Computed values

[r²SCAN] Cu14AgGa [Amm2]: average atomic basin volume of copper from Bader analysis = 11.8 Å3, average atomic basin volume of silver from Bader analysis = 15.1 Å3, average atomic basin volume of gallium from Bader analysis = 12.6 Å3
[r²SCAN+U] Zn2CoWO6 [R3]: average atomic basin volume of zinc from Bader analysis = 9.4 Å3, average atomic basin volume of cobalt from Bader analysis = 9.1 Å3, average atomic basin volume of tungsten from Bader analysis = 8.6 Å3, average atomic basin volume of oxygen from Bader analysis = 11.8 Å3
[r²SCAN+rVV10] Ca2SnSe4 [Pnma]: average atomic basin volume of calcium from Bader analysis = 14.2 Å3, average atomic basin volume of tin from Bader analysis = 21.3 Å3, average atomic basin volume of selenium from Bader analysis = 40.0 Å3
[r²SCAN+rVV10] Ba8BiP4 [C2/m]: average atomic basin volume of barium from Bader analysis = 42.0 Å3, average atomic basin volume of bismuth from Bader analysis = 91.5 Å3, average atomic basin volume of phosphorus from Bader analysis = 47.9 Å3
[r²SCAN+U] Y2VO5 [P2_12_12_1]: average atomic basin volume of yttrium from Bader analysis = 12.4 Å3, average atomic basin volume of vanadium from Bader analysis = 7.3 Å3, average atomic basin volume of oxygen from Bader analysis = 13.9 Å3
[r²SCAN] HfCoRu2B [P4/mmm]: average atomic basin volume of hafnium from Bader analysis = 12.7 Å3, average atomic basin volume of cobalt from Bader analysis = 12.1 Å3, average atomic basin volume of ruthenium from Bader analysis = 16.8 Å3, average atomic basin volume of boron from Bader analysis = 6.8 Å3
[r²SCAN+rVV10] Ba4LaS5 [I4/m]: average atomic basin volume of barium from Bader analysis = 27.5 Å3, average atomic basin volume of lanthanum from Bader analysis = 23.4 Å3, average atomic basin volume of sulfur from Bader analysis = 34.7 Å3
[r²SCAN] La2IrCu3Sn4 [P-4m2]: average atomic basin volume of lanthanum from Bader analysis = 23.2 Å3, average atomic basin volume of iridium from Bader analysis = 24.9 Å3, average atomic basin volume of copper from Bader analysis = 16.9 Å3, average atomic basin volume of tin from Bader analysis = 23.7 Å3
[r²SCAN] FePd3Cu2 [Cmmm]: average atomic basin volume of iron from Bader analysis = 10.3 Å3, average atomic basin volume of palladium from Bader analysis = 16.0 Å3, average atomic basin volume of copper from Bader analysis = 11.1 Å3
[r²SCAN+rVV10] In4Se [I4/m]: average atomic basin volume of indium from Bader analysis = 25.1 Å3, average atomic basin volume of selenium from Bader analysis = 26.9 Å3
[r²SCAN] Zr4Mo2Sn3C3 [C2/c]: average atomic basin volume of zirconium from Bader analysis = 13.6 Å3, average atomic basin volume of molybdenum from Bader analysis = 15.6 Å3, average atomic basin volume of tin from Bader analysis = 25.7 Å3, average atomic basin volume of carbon from Bader analysis = 12.7 Å3
[r²SCAN] AgAuSn6 [R-3]: average atomic basin volume of silver from Bader analysis = 22.5 Å3, average atomic basin volume of gold from Bader analysis = 25.9 Å3, average atomic basin volume of tin from Bader analysis = 25.9 Å3
[r²SCAN] TiTa2Si6 [C222]: average atomic basin volume of titanium from Bader analysis = 9.6 Å3, average atomic basin volume of tantalum from Bader analysis = 14.0 Å3, average atomic basin volume of silicon from Bader analysis = 15.1 Å3
[r²SCAN] La2Ga3Si2 [C2/m]: average atomic basin volume of lanthanum from Bader analysis = 22.5 Å3, average atomic basin volume of gallium from Bader analysis = 21.4 Å3, average atomic basin volume of silicon from Bader analysis = 22.2 Å3
[r²SCAN] Y2V4Si3C3 [C2/c]: average atomic basin volume of yttrium from Bader analysis = 13.6 Å3, average atomic basin volume of vanadium from Bader analysis = 9.5 Å3, average atomic basin volume of silicon from Bader analysis = 19.3 Å3, average atomic basin volume of carbon from Bader analysis = 11.9 Å3
[r²SCAN] Mg5RhAu6 [Immm]: average atomic basin volume of magnesium from Bader analysis = 5.5 Å3, average atomic basin volume of rhodium from Bader analysis = 18.4 Å3, average atomic basin volume of gold from Bader analysis = 26.3 Å3
[r²SCAN+rVV10] C12H11IN2S [Cc]: average atomic basin volume of carbon from Bader analysis = 10.6 Å3, average atomic basin volume of hydrogen from Bader analysis = 6.4 Å3, average atomic basin volume of nitrogen from Bader analysis = 11.0 Å3, average atomic basin volume of sulfur from Bader analysis = 25.8 Å3, average atomic basin volume of iodine from Bader analysis = 55.3 Å3
[r²SCAN] Ca2Pd15Ag2 [R-3m]: average atomic basin volume of calcium from Bader analysis = 13.8 Å3, average atomic basin volume of palladium from Bader analysis = 17.5 Å3, average atomic basin volume of silver from Bader analysis = 16.9 Å3
[r²SCAN] ZrOs [Pm-3m]: average atomic basin volume of zirconium from Bader analysis = 12.2 Å3, average atomic basin volume of osmium from Bader analysis = 22.8 Å3
[r²SCAN] Mg2AgAu9 [P4/mmm]: average atomic basin volume of magnesium from Bader analysis = 5.6 Å3, average atomic basin volume of silver from Bader analysis = 15.3 Å3, average atomic basin volume of gold from Bader analysis = 20.2 Å3
[r²SCAN+rVV10] K2AlP2S7 [C2/m]: average atomic basin volume of potassium from Bader analysis = 21.7 Å3, average atomic basin volume of aluminum from Bader analysis = 4.8 Å3, average atomic basin volume of phosphorus from Bader analysis = 10.5 Å3, average atomic basin volume of sulfur from Bader analysis = 31.3 Å3
[r²SCAN] Y3CoIn3Sn2 [P-62m]: average atomic basin volume of yttrium from Bader analysis = 17.4 Å3, average atomic basin volume of cobalt from Bader analysis = 18.8 Å3, average atomic basin volume of indium from Bader analysis = 24.9 Å3, average atomic basin volume of tin from Bader analysis = 34.2 Å3
[r²SCAN+rVV10] KYbAsS4 [P2_1/m]: average atomic basin volume of potassium from Bader analysis = 21.4 Å3, average atomic basin volume of ytterbium from Bader analysis = 16.1 Å3, average atomic basin volume of arsenic from Bader analysis = 14.0 Å3, average atomic basin volume of sulfur from Bader analysis = 30.9 Å3
[r²SCAN] ScZrN [P-6m2]: average atomic basin volume of scandium from Bader analysis = 11.5 Å3, average atomic basin volume of zirconium from Bader analysis = 23.1 Å3, average atomic basin volume of nitrogen from Bader analysis = 13.2 Å3